DFT results

Compound	Functional	Result
NaCl (100) (Fm3̄m)/BaNb₂O₆ (001) (C222₁) heterojunction, fit 2	r2SCAN+rVV10 with HSE06 band edges	E_v(NaCl) - E_v(BaNb₂O₆) -0.114 eV; E_c(NaCl) - E_c(BaNb₂O₆) 2.23 eV
SrO (100) (Fm3̄m)/ZnTiO₃ (101̄4) (R3̄) heterojunction, fit 2	r2SCAN+rVV10 with HSE06 band edges	E_v(SrO) - E_v(ZnTiO₃) 2.14 eV; E_c(SrO) - E_c(ZnTiO₃) 2.15 eV
WSe₂ (0001) (P6₃/mmc)/AlInP₂ (112) (P4̄m2) [zincblende (110)] heterojunction	r2SCAN+rVV10 with HSE06 band edges	E_v(WSe₂) - E_v(AlInP₂) 0.701 eV; E_c(WSe₂) - E_c(AlInP₂) -0.0699 eV
P42/mnm ZnF2(100) on Cmc21 K2S3(110)	r2SCAN+rVV10 with HSE06 band edges	E_v(ZnF₂) - E_v(K₂S₃) -4.25 eV; E_c(ZnF₂) - E_c(K₂S₃) -0.463 eV